DFT results

Ag (Fm3̄m, No. 225), substitutional Re on the Ag site at the 1/2⟨110⟩ edge dislocation, Burgers vector b = 1/2⟨110⟩, ξ = ⟨112⟩, glide on (111), linear defect density of 1 per 9.9 Å | RPBE on PBEsol geometries (remark: the same calculation in r2SCAN missed its lab check; relaxed with another moment than this method's; only the best place tried, as it's hardly bound or is repelled) | segregation energy to the dislocation, sign chosen so that positive means attraction -0.03 eV
single Ni atom adsorbed at the B step edge (triangular microfacet) of Pt(111) | r2SCAN+rVV10 (remark: this method missed its lab check on barriers; the slab's magnetism may be an artefact) | upper-terrace diffusion barrier (hopping) 0.285 eV | edge-diffusion activation barrier at the lower step edge (hop mechanism) 0.343 eV | step-down diffusion barrier via the hopping mechanism, relative to the upper-edge site 0.623 eV | Ehrlich–Schwoebel barrier for hopping (step-descent saddle energy minus terrace saddle energy) 0.431 eV | Ea for step descent by exchange (initial state at the upper step edge) 0.592 eV | Ehrlich–Schwoebel barrier for exchange (step-descent saddle energy minus terrace saddle energy) 0.400 eV
Ru(0001), with a quarter layer of O in hcp hollows (2×2), band of the C-H stretch of CH2 bonded to C and Ru (the higher in wavenumber of 2 such; one mode per cell) at the reacting site after the step Pt(MeCp)Me3 → C9H15Pt* + H* (Pt(MeCp)Me3 dissociates at a C-H bond of the ring's methyl), 1.0 nm² cell | r2SCAN+rVV10 (remark: not checked against measurements; the product may have lower forms) | IR band intensity per simulation cell (electric field along the surface normal) 0.1 km/mol
a-InGaO (In:Ga = 1:2), O atom (bonded to 1 In and 2 Ga; 2.52 Å from the defect) at an O vacancy holding one H (charge -1; as H on metal; the missing O was bonded to 1 In and 3 Ga; nearest metals Ga at 1.4 Å, Ga at 2.0 Å, Ga at 2.3 Å, In at 3.1 Å and Ga at 3.3 Å) | r²SCAN (remark: such values missed their lab check; a learned potential made the glass; metals trap two of the electrons, and in HSE06 such forms are almost never as stable as charge +1) | ¹⁷O C_Q 4.91 MHz | quadrupolar asymmetry parameter ηQ 0.71
amorphous InGa₃Zn₂O₈ with an amorphous HfO₂ overlayer, added Sn atom (bonded to 6 O at 1.92 to 2.28 Å; 2.3 Å into the amorphous InGa3Zn2O8 from the interface) at Sn on Ga's site with added H (charge +2; 2.3 Å into the amorphous InGa3Zn2O8 from the interface) in a stack | PBEsol ΔSCF on HSE06 geometries (remark: atoms' shifts narrowly missed their lab check; one small model of the interface; includes a wider rearrangement of the stack; atoms move off their sites) | Sn 3d5/2 photoelectron binding energy Eb (from the a-InGa₃Zn₂O₈ valence-band top, scale anchored to one experimental line) 485.02 eV
the reactant complex of the gas-phase ligand exchange SiH2I2 + Al(C2H5)3 → SiH2ICH2CH3 + Al(C2H5)2I, singlet | ωB97X-D3(BJ) | r(Al–I) for the bond made in the reaction 2.91 Å | Mayer bond order for the aluminum–iodine bond established in the course of the reaction 0.30
a-InZnO (In:Zn = 1:2), O atom (of a hydroxyl; neighbours Zn at 1.96 Å (which has 4 O), Zn at 2.18 Å (5 O), In at 2.28 Å (6 O); H at 1.000 Å; 1.0 Å from the defect) at interstitial H (charge -1; as a hydroxyl; nearest metals Zn at 2.5 Å, Zn at 2.7 Å, In at 2.8 Å, Zn at 2.8 Å and In at 3.1 Å) | r²SCAN (remark: not checked against measurements; a learned potential made the glass; it may ionize in a larger cell; metals trap two of the electrons, and in HSE06 such forms are almost never as stable as charge +1; includes a lasting rearrangement of the glass; without the cell's charged background, about 0.2 eV higher per unit of positive charge; with the core hole its sign may differ) | initial-state contribution to the O 1s binding energy shift from the average over O atoms in the defect-free film 0.55 eV | O 1s binding energy shift in the initial-state approximation, relative to the same atom without the defect 0.17 eV
hafnon (HfSiO₄), vanadium substituting for Hf, charge -2, spin 3/2, about C2v symmetry, nucleus: V with 6 O at 2.12 to 2.22 Å, part of the defect and with the most spin | r2SCAN on HSE06 geometries | Voronoi atomic spin population ρ 2.704 electrons
baddeleyite-type HfO₂, defect pair of C substituting for O and La substituting for Hf, on O bonded to 3 Hf at 2.08 Å on average, magnetization 1 μB per cell at charge +2 and 2 μB per cell at charge +1, not the lowest-energy form at charge +2 | r²SCAN (remark: it has rearranged away from the named sites; one charge is never the lowest (negative U); the host also self-traps holes; such barriers missed their lab check, and real ones can be far lower) | Marcus barrier height for hole trapping at the defect with charge +1 0.01 eV
alpha-Al2O3 (R-3c), Zn on Al's site next to Zn on Al's site, charge -1, spin 1/2, about C1 symmetry | PBEsol on HSE06 geometries (remark: HSE06, which gave the structure, may spread the hole too far) | sum of Al atomic spin populations 0.00 electrons | sum of O atomic spin populations 0.84 electrons | sum of Zn atomic spin populations 0.16 electrons
AlN(101̄0) fully covered with Al–NH₂ and N–H groups (one adsorbate per top-layer Al or N), band of the wag of NH2 bonded to Al (mixed with the torsion of NH2 bonded to Al; 5 modes per cell) at the reacting site before the step N-H* + MoO2Cl2 → N-MoO2Cl* + HCl, 0.9 nm² per periodic cell | GGA-PBEsol (remark: not checked against measurements; less sure, as it couples to atoms that were held; rough, from few k-points) | per-cell infrared absorption intensity summed over x and y in the surface plane 690 km/mol
MoSi2 (I4/mmm), H migration by the interstitial mechanism, no tunneling, in the fastest direction, within the (001) plane | r2SCAN+rVV10 + harmonic transition-state theory on rescaled r2SCAN geometries and vibrations (remark: not checked against measurements) | log₁₀ D (D in m²/s) at 100 °C -11.4 | log₁₀ D (D in m²/s) at 400 °C -9.0 | log₁₀ D (D in m²/s) at 800 °C -7.9 | diffusion Ea (local Arrhenius slope, 400 °C) 0.39 eV | common logarithm of the diffusion frequency factor D₀ in m²/s at 400 °C -6.0
monolayer NbOI₂ in the NbOI₂-type structure, ε = +4% along the halide-bridged direction, metal-oxygen chain axis held fixed, relaxed from a polar initial structure | HSE06 on r2SCAN+rVV10 geometries (remark: not checked against measurements) | theoretical band gap 1.7 eV
a-InGaZnO (In:Ga:Zn = 1:2:1), Ga atom (bonded to 4 O; 3.19 Å from the defect) at interstitial H (charge -1; as H on metal; nearest metals Ga at 1.6 Å, Zn at 2.6 Å, Ga at 2.8 Å, Zn at 2.9 Å and In at 3.0 Å) | HSE06 on r2SCAN geometries (remark: such values missed their lab check; a learned potential made the glass; usually not the lowest form at this charge; includes a lasting rearrangement of the glass) | ⁷¹Ga QCC (C_Q) 27.5 MHz
single Hf atom on freestanding GaSe monolayer with one Se vacancy in the top Se layer | rev-vdW-DF2 on r2SCAN+rVV10 geometries (remark: not checked against measurements; the highest hop lies on one face, not in the crossing; assumes that the spin changes freely; leaving the opening costs more; a lower state that displaces an atom of the sheet isn't counted) | barrier to cross the sheet from its most stable binding site 2.35 eV
C on O's site with added H near the interface of amorphous Al2O3 on amorphous InGaZnO4, 0.1 Å into the amorphous InGaZnO4 from interface 2 | r²SCAN (remark: one site in one model; shallow levels aren't counted; the passivant doesn't stay bonded at the defect; includes a wider rearrangement of the stack) | stable charge state q for any EF in the a-InGaZnO₄ gap 7 e